DFT results

| compound | symmetry | system | functional | remark | ΔE_rxn per atom removed (overall reaction) [eV] |
|---|---|---|---|---|---|
| AlF3 bulk | R-3c | etch reaction AlF3(s) + H2(g) → AlHF2(g) + HF(g) | RPBE//r2SCAN+rVV10 | only r2SCAN+rVV10 has a lab check's verdict | 3.24 |